Simulation summary

Within PBEsol+DMFT, ZrTi₂AgN (P4/mmm, No. 123) is found to have a long-time d-shell moment in the paramagnet (maximum over sites) of 0.274 μ_B, a maximum instantaneous local moment of a d shell of 1.612 μ_B and a quasiparticle mass renormalisation of 1.305. titanium monoarsenide (P6₃/mmc, No. 194) was studied in PBEsol+DMFT, where its long-time d-shell moment in the paramagnet (maximum over sites) equals 0.110 μ_B, its maximum instantaneous local moment of a d shell equals 1.617 μ_B and its quasiparticle mass renormalisation equals 1.202. SrZrPd₂ (P4/mmm, No. 123) was studied in PBEsol+DMFT, where its long-time d-shell moment in the paramagnet (maximum over sites) equals 0.004 μ_B, its maximum instantaneous local moment of a d shell equals 0.697 μ_B and its quasiparticle mass renormalisation equals 1.005. Within PBEsol+DMFT, LiTiIrSi (F-43m) is found to have a long-time d-shell moment in the paramagnet (maximum over sites) of 0.039 μ_B and a maximum instantaneous local moment of a d shell of 1.589 μ_B. Within PBEsol+DMFT, Sr₂NbO₄ (I4/mmm, No. 139) is found to have a long-time d-shell moment in the paramagnet (maximum over sites) of 0.372 μ_B, a maximum instantaneous local moment of a d shell of 1.494 μ_B and a quasiparticle mass renormalisation of 1.410. Within PBEsol+DMFT, L10 NiFe (P4/mmm) is found to have a long-time d-shell moment in the paramagnet (maximum over sites) of 2.242 μ_B and a maximum instantaneous local moment of a d shell of 2.588 μ_B. Within PBEsol+DMFT, TaRh₂Al (P4/mmm, No. 123) is found to have a long-time d-shell moment in the paramagnet (maximum over sites) of 0.009 μ_B, a maximum instantaneous local moment of a d shell of 1.186 μ_B and a quasiparticle mass renormalisation of 1.039. Within PBEsol+DMFT, L12 NiAu₃ (Pm3̄m, No. 221) is found to have a long-time d-shell moment in the paramagnet (maximum over sites) of 0.632 μ_B, a maximum instantaneous local moment of a d shell of 1.008 μ_B and a quasiparticle mass renormalisation of 2.803. Within PBEsol+DMFT, TiGeSi (Fdd2, No. 43) is found to have a long-time d-shell moment in the paramagnet (maximum over sites) of 0.000 μ_B, a maximum instantaneous local moment of a d shell of 1.636 μ_B and a quasiparticle mass renormalisation of 1.104. Within PBEsol+DMFT, Ba₂MnO₂Cl₂ (I4/mmm, No. 139) (with the lattice vectors of Sr₂MnO₂Cl₂) is found to have a long-time d-shell moment in the paramagnet (maximum over sites) of 4.785 μ_B and a maximum instantaneous local moment of a d shell of 4.807 μ_B. Within PBEsol+DMFT, PtPd₂Li (P4/mmm, No. 123) is found to have a long-time d-shell moment in the paramagnet (maximum over sites) of 0.058 μ_B, a maximum instantaneous local moment of a d shell of 0.716 μ_B and a quasiparticle mass renormalisation of 1.070. VCo₃S₄ (P4̄3m, No. 215) was studied in PBEsol+DMFT, where its long-time d-shell moment in the paramagnet (maximum over sites) equals 0.468 μ_B, its maximum instantaneous local moment of a d shell equals 1.781 μ_B and its quasiparticle mass renormalisation equals 1.725. Hf₃NbGa₂N₂ (P3m1, No. 156) was studied in PBEsol+DMFT, where its long-time d-shell moment in the paramagnet (maximum over sites) equals 0.115 μ_B, its maximum instantaneous local moment of a d shell equals 1.696 μ_B and its quasiparticle mass renormalisation equals 1.048. Within PBEsol+DMFT, TiIrCoAl (F4̄3m, No. 216) (with the lattice vectors of HfIrCoAl) is found to have a long-time d-shell moment in the paramagnet (maximum over sites) of 0.858 μ_B, a maximum instantaneous local moment of a d shell of 1.577 μ_B and a quasiparticle mass renormalisation of 2.659. LiPd₂Ni₉ (P3̄m1, No. 164) was studied in PBEsol+DMFT, where its long-time d-shell moment in the paramagnet (maximum over sites) equals 0.407 μ_B, its maximum instantaneous local moment of a d shell equals 1.034 μ_B and its quasiparticle mass renormalisation equals 2.646. Within PBEsol+DMFT, χ-WCo₃ ((0001) in-plane biaxial strain of -1%) is found to have a long-time d-shell moment in the paramagnet (maximum over sites) of 0.226 μ_B, a maximum instantaneous local moment of a d shell of 1.455 μ_B and a quasiparticle mass renormalisation of 1.514.